Calculated properties

the gas-phase dissociation AlH3(AsH3) → AlH3 + AsH3 | r²SCAN-D4//ωB97X-D3(BJ) (remark: not checked against measurements) | BDE at 0 K 0.50 eV
TaN [Fm-3m], randomly placed Ta vacancies, 2.9 per 100 lattice sites, or 6% of the Ta sites | LDA on PBEsol geometries (remark: the perfect host distorts too) | N(E_F) 0.31 states/(eV atom)
single Cu adatom at a B-type step on Cu(111) with Ta in every other edge site | r²SCAN+rVV10 (remark: this method missed its lab check on metal adatoms; the added element's arrangement is assumed; one such structure, met by chance) | adsorption energy referenced to the free atom, for the incorporated or reconstructed state -4.161 eV
single W adatom on Ru(0001), with a quarter layer of O in hcp hollows (2×2), including any reaction with the surface | RPBE (remark: the same calculation in r2SCAN+rVV10 missed its lab check; it reacts with the surface, and a lower structure may well be missing) | E_bind vs. free atom (> 0 if bound) 7.59 eV
clean TiN(100), reaction Ru(EtCp)(dmpd) → Ru(EtCp)* + dmpd* (Ru(EtCp)(dmpd) = (2,4-dimethylpentadienyl)(ethylcyclopentadienyl)ruthenium), 1.16 nm² cell, gas at 10 Pa | transition-state theory on optB88-vdW//r²SCAN+rVV10 (remark: r2SCAN+rVV10 missed its lab check on sticking probabilities; a higher saddle may lie on the way; crowded by its periodic images; the product can fall back, so it assumes a further step that takes 1 s) | log10 of the site-normalised net rate (s⁻¹) at 150 °C, parallel reactions not considered -1.8 | log10 of the site-normalised net rate (s⁻¹) at 250 °C, parallel reactions not considered -3.0 | log10 of the site-normalised net rate (s⁻¹) at 350 °C, parallel reactions not considered -4.7 | log10 of the site-normalised net rate (s⁻¹) at 450 °C, parallel reactions not considered -5.9
H grain-boundary diffusion in fcc Rh along the Σ5 (310)[001] symmetric tilt boundary | DFT (PBEsol) (remark: the same calculation in r2SCAN missed its lab check) | substitutional hydrogen energy relative to the most stable hydrogen state there 1.33 eV | excess energy of H on an interstitial site over the most favorable H configuration there 0.00 eV
amorphous In-Ga-Zn oxide (In:Ga:Zn = 2:1:2), Zn atom (neighbours O at 1.94, 1.99 and 2.05 Å; H at 1.59 Å; nearest metal Zn at 3.02 Å; 1.59 Å from the defect) at interstitial H (charge -1; as H on metal; nearest metals Zn at 1.6 Å, Zn at 1.7 Å, Ga at 2.8 Å, Zn at 3.3 Å and Ga at 3.3 Å) | LAK ΔSCF on r²SCAN geometries (remark: not checked against measurements; a learned potential made the glass; usually not the lowest form at this charge; without the cell's charged background, about 0.2 eV higher per unit of positive charge) | ΔE_B(Zn 2p) with respect to the pristine-film Zn average 0.12 eV
SiO2(101) (α-cristobalite, 4.9 single silanols/nm²), band of the O-H stretch of OH bonded to Hf (the lower in wavenumber of 2 such; one mode per cell) at the reacting site after the step Hf-O-H* + SiH3(NiPr2) → Hf-O-SiH3* + HNiPr2 (earlier: HfCl4 binds at O-H and loses Cl as HCl, then H2O replaces the grafted group's Cl with OH, releasing HCl (three times)), 1.6 nm² cell | DFT (PBEsol) (remark: not checked against measurements; the product may have lower forms; rough, from few k-points) | per-cell infrared absorption intensity summed over x and y in the surface plane 46 km/mol
one N atom replacing one O atom in amorphous In-Ga-Zn oxide (In:Ga:Zn atomic ratio 4:2:3), charge 0, with N bonded to Zn at 1.86 Å, Ga at 1.89 Å, In at 2.17 Å | DFT (r2SCAN) (remark: a learned potential made the glass) | net Bader charge of that nitrogen atom -1.17 e
gas-phase abstraction WH2Cp2 + Cl → WHCp2 + HCl | transition-state theory with Eckart tunneling on ωB97M-V//ωB97X-D3(BJ) (remark: not checked against measurements; in ωB97M-V at 300 °C it's limited by collisions, so only an upper bound; overstated, as the saddle lies below the reactants; strong spin-orbit coupling is left out) | log10 k_HPL at 100 °C (k in cm³/molecule/s) -9.4 | log10 k_HPL at 200 °C (k in cm³/molecule/s) -9.4 | log10 k_HPL at 300 °C (k in cm³/molecule/s) -9.3 | log10 k_HPL at 400 °C (k in cm³/molecule/s) -9.3
gas-phase ion-pair dissociation e⁻ + HfOI2 → HfOI⁺ + I⁻ + e⁻ | r²SCAN-D4//ωB97X-D3(BJ) (remark: not checked against measurements) | E_th (thermochemical, 0 K) 8.08 eV
H-covered Si(001)-2×1, reaction SiH2(g) + H* → SiH3* (insertion in a surface bond) at a surface Si atom, 2.36 nm² cell | r²SCAN+rVV10 (remark: not checked against measurements; a structure isn't fully relaxed) | reaction energy relative to the separated reactants -2.98 eV
gaseous Si(GeH3)Cl3 | PBE0-D3(BJ) | r(Si-Ge) between the central atom and the ligand 2.362 Å | r(Si-Cl) between the central atom and the ligand 2.044 Å | partial charge on the central Si from IAO population analysis 0.89 e | central-atom Si charge from Bader charge analysis 2.18 e
CH3C(O)CHCCH2* + O* -> CH3C(O)CHCCH* + OH* on Mo (321) | harmonic transition-state theory on r²SCAN+rVV10//rev-vdW-DF2 (remark: the same calculation in rev-vdW-DF2 missed its lab check on barriers) | log10 of the forward rate constant in s⁻¹ at 200 °C, per site at unit coverages 1.3 | log10 of the forward rate constant in s⁻¹ at 300 °C, per site at unit coverages 3.4 | log10 of the forward rate constant in s⁻¹ at 400 °C, per site at unit coverages 4.9 | log10 of the backward rate constant in site⁻¹ s⁻¹ at 300 °C and unit coverages 2.0
rutile SnO2 [P4_2/mnm, #136], substitutional N impurity at the O site, charge +1, spin 1, about Cs symmetry, nucleus: Sn with 5 O at 2.00 to 2.07 Å and 1 N at 2.16 Å, 2.16 Å from the atom with the most spin | PBEsol on HSE06 geometries (remark: this charge is never the stable one) | spin-up minus spin-down electron count in the atom's Voronoi cell -0.004 electrons
the aqueous cleavage of the Si-O bond of Si(CH2SiH3)(OH)2-OSiH3 (a cluster model of a low-k film or a silane's monolayer) by water, 3 further explicit waters, in pure water, associative path | PBE0-D3(BJ)/SMD//B3LYP-D4 (remark: this method missed its lab check; the change with temperature is unreliable) | log10 of the per-bond transition state theory rate in s⁻¹ at 80 °C in pure H2O -3.0 | log10 of the per-bond transition state theory rate in s⁻¹ at 160 °C in pure H2O -1.9
a-InGaZnO4, H atom (neighbours Ga at 2.09 Å (which has 3 O); nearest O at 2.67 and 2.75 Å; H at 0.774 Å) at an O vacancy holding two H (charge +1; as H2; the missing O was bonded to 2 In and 1 Ga; nearest metals In at 2.1 Å, Ga at 2.3 Å, In at 3.0 Å, Ga at 3.7 Å and Ga at 3.8 Å) | HSE06 on r²SCAN geometries (remark: not checked against measurements; a learned potential made the glass; it may ionize in a larger cell; this form is never the stable one in HSE06) | ¹H isotropic hyperfine coupling constant -13.5 MHz | smallest-magnitude eigenvalue of the ¹H hyperfine matrix 7.5 MHz | ¹H hyperfine coupling tensor principal component (intermediate in magnitude) -24.0 MHz | principal value of A(¹H) with the largest magnitude -24.1 MHz
SiH3Cl adsorbed on the Co/Si-terminated CoSi(100) surface | optB88-vdW//rev-vdW-DF2 (remark: the same calculation in rev-vdW-DF2 missed its lab check on binding energies) | free energy of adsorption with harmonic vibrational contributions at 200 °C and 10 Pa -0.25 eV | free energy of adsorption with harmonic vibrational contributions at 300 °C and 10 Pa 0.00 eV | free energy of adsorption with harmonic vibrational contributions at 400 °C and 10 Pa 0.24 eV
hafnium tungsten silicide HfWSi [Pnma, #62], r2SCAN structure, axes b < a < c | HSE06 + Boltzmann transport with a constant mean free path (remark: the same calculation in r2SCAN missed its lab check; a component's sign depends on the scattering that is assumed) | low-field Hall coefficient R_0 for H ∥ a at T = 295 K -0.278 ×10⁻¹⁰ m³/C | ordinary R_H at 295 K (H ∥ b, low-field limit, negative if electron-like) -3.09 ×10⁻¹⁰ m³/C | ordinary Hall resistivity per unit field ρ_H/B at 295 K for weak B along c (negative for electron-like conduction) 0.681 ×10⁻¹⁰ m³/C | ordinary Hall effect (OHE) coefficient averaged over orientations at 295 K (weak field, negative for electrons) -0.896 ×10⁻¹⁰ m³/C
hydrogenated amorphous silicon carbonitride (SiCN:H) with 21% H (modelled as Si46N32C26H28), one NH3 molecule, at one cell's bottleneck, in a ring of 9 Si, 4 C and 5 N atoms, centred 1.39 Å from the nearest atom of the undisturbed glass, closest contact H to H 1.69 Å | transition-state theory on r²SCAN+rVV10 (remark: not checked against measurements; the glass is a bond-switching model; for the intact gas, which may also react with the glass; uncertain by an order of magnitude or more; a real film may be far more permeable) | decadic logarithm of the gas permeability coefficient in mol·m⁻¹·s⁻¹·Pa⁻¹ for that cell at infinite dilution and 200 °C -37.2 | decadic logarithm of the gas permeability coefficient in mol·m⁻¹·s⁻¹·Pa⁻¹ for that cell at infinite dilution and 400 °C -30.8
beta-Si3N4 (0001) (clean surface), N atom (bonded to 2 C and Hf) of intact adsorbed Hf(NMe2)4, coverage 0.67 per nm² | HSE06 ΔSCF on r²SCAN+rVV10 geometries (remark: its lab check passed, but had no case like this; the surface is metastable, as it has a lower form; partly dissociated, with a bond stretched by over 18%) | nitrogen 1s ionisation energy referred to the adsorbate-free surface's vacuum level after calibration against a single measured line 403.39 eV | N 1s BE shift from the substrate signal 0.73 eV
antiperovskite Y3SnC, r2SCAN structure | LAK | average Fermi velocity 4.55 ×10⁵ m/s
hydroxylated monoclinic ZrO2(-111), with 4.5 bridging OH per nm², tetrakis(dimethylamido)hafnium adsorbed on a full inhibitor layer of butanal (bound by butanal + H* → C4H9O*; 3.0 per nm²), less one molecule per cell,, 1.33 nm² cell | HSE06-D3(BJ)//r²SCAN+rVV10 (remark: not checked against measurements) | molecular E_ads, negative for exothermic adsorption -2.22 eV
a-In-Zn-O (cation ratio In:Zn = 5:1), In atom (neighbours O at 2.07, 2.12, 2.12 and 2.28 Å; H at 1.98 and 2.10 Å; nearest metal Zn at 3.14 Å; 1.98 Å from the defect) at an O vacancy holding two H (charge 0; as two H on metals; the missing O was bonded to 3 In; nearest metals In at 2.0 Å, In at 2.1 Å, In at 2.3 Å, In at 2.8 Å and In at 3.3 Å) | LAK ΔSCF on r²SCAN geometries (remark: not checked against measurements; a learned potential made the glass) | ΔE_B(In 3d) with respect to the pristine-film In average 0.27 eV
scission of surface-bound Ir(C2H4)(CO)3 into surface-bound Ir(CO)3 and C2H4 on Ir(111) | r²SCAN+rVV10//rev-vdW-DF2 (remark: this method puts whole depositions too far uphill; a ligand is bound by another atom than usual) | ΔE_rxn (species adsorbed separately) 0.13 eV
gas-phase ion-pair dissociation e⁻ + InOBr → InBr⁺ + O⁻ + e⁻ | ωB97M-V//ωB97X-D3(BJ) (remark: not checked against measurements) | E_th (thermochemical, 0 K) 9.86 eV
the product complex of the gas-phase ligand exchange Mo(N(CH3)2)4 + BH3 → MoH(N(CH3)2)3 + BH2N(CH3)2, singlet | r²SCAN-D4//ωB97X-D3(BJ) (ωB97X-V for some structures) (remark: not checked against measurements) | enthalpy relative to the separated reactants at 298 K -145.1 kJ/mol
layer-ordered wurtzite AlN with Y on 16.7% of cation sites, all in every second (0001) cation layer, stress-free, Al40Y8N48 cell | DFT-LDA | static k value perpendicular to the c-axis at fixed strain 9.68 | static dielectric constant along c at fixed strain 10.79
free-standing (110)-oriented film of polar orthorhombic HfO2 (Pmn21, 5 cation layers thick), indexed on a 3.4 × 5.1 × 3.8 Å cell, with 2 H2O taken up on each face per 47 Å² cell | r²SCAN on r²SCAN+rVV10 geometries (remark: the same calculation in r2SCAN+rVV10 missed its lab check) | specific surface energy (mean of both faces, relative to the crystal and free H2O at 0 K) 0.39 J/m^2 | reaction energy per H2O taken up by the bare film (negative if exothermic) -1.486 eV
the gas-phase reaction SiF3(NEtMe) → SiHF3 + MeN=CHMe | r²SCAN-D4//PBE0-D3(BJ) (remark: not checked against measurements) | Δ‡H at 298 K (one step) 274.2 kJ/mol
amorphous Al2O3 with an amorphous HfO2 overlayer, O atom (bonded to 2 Al at 1.85 to 2.04 Å and 1 Hf at 2.19 Å; 2.3 Å from the defect's centre; 1.2 Å into the amorphous Al2O3 from the interface) at an O vacancy (charge +2; 0.5 Å into the amorphous Al2O3 from the interface) in a stack | r²SCAN ΔSCF on HSE06 geometries (remark: atoms' shifts narrowly missed their lab check; one small model of the interface; includes a wider rearrangement of the stack; the band offset between the layers probably has the wrong sign) | O 1s binding energy shift relative to the average inside the defect-free amorphous HfO2 1.83 eV
ZrO2:La,Ga (P21/c monoclinic), La on 3.12% and Ga on 3.12% of cation sites, compensating vacancies on 1.56% of O sites, stress-free, one quasi-random Zr30LaGaO63 cell | DFT-LDA | ⟨ε^S⟩, static relative permittivity 20.0 | smallest principal static relative permittivity, strain-clamped 16.9 | ε_2^S (static, ε_1^S ≤ ε_2^S ≤ ε_3^S, principal values) 21.0 | highest principal static k value at fixed strain 22.2